DFT results

crystal, system, theory, remark, result
V_Ge near the interface of a pseudomorphic Si0.75Ge0.25 epilayer on Si(001), "0.7 Å into the Si0.75Ge0.25 from interface 1, site bonded to 4 Si", HISS, one site in one model; a nearby site is lower; a lower state of another sort isn't counted; the same calculation in HSE06 missed its lab check, +1/0 trap level above the Si0.75Ge0.25 valence band edge 0.05 eV
interstitial H near the interface of SiO2 on Si0.75Ge0.25(110) strained to Si, "0.6 Å into the Si0.75Ge0.25 from interface 2, bonded to 1 O at charge +1, bonded to 1 Si at charge -1", HSE, one site in one model; its depth differs with its charge; this method missed its lab check, "+1/-1 trap level above the Si0.75Ge0.25 valence band edge 0.60 eV; (+1/-1) charge transition level below the CBM of Si0.75Ge0.25 0.29 eV; +1/-1 CTL referenced to the VBM of amorphous SiO2 4.47 eV; thermodynamic transition level (+1/-1), energy below the conduction band minimum of amorphous SiO2 3.00 eV"
H interstitial near the interface between HfO2/SiO2 and Si0.75Ge0.25(001) strained to Si, "0.7 Å into the amorphous SiO2 from interface 4, the lower (001) face of Si0.75Ge0.25 against SiO2, bonded to 1 O at charge +1, bonded to 1 Si at charge -1", HSE, one site in one model; one charge is only metastable; the defect moves or rebonds away from this site; not converged with the cell's size; its depth differs with its charge; this method missed its lab check, "0/-1 trap level above the Si0.75Ge0.25 valence band edge -0.87 eV; (0/-1) charge transition level below the CBM of Si0.75Ge0.25 1.78 eV; 0/-1 CTL referenced to the VBM of amorphous HfO2 2.64 eV; thermodynamic transition level (0/-1), energy below the conduction band minimum of amorphous HfO2 2.91 eV; 0/-1 CTL referenced to the VBM of amorphous SiO2 3.22 eV; thermodynamic transition level (0/-1), energy below the conduction band minimum of amorphous SiO2 4.25 eV"